InAlGa2As4 (Amm2, no. 38)
functional: DFT-r2SCAN
E_mix (ref. InAl3As4 and InGa3As4, both Amm2): 2.908 meV per atom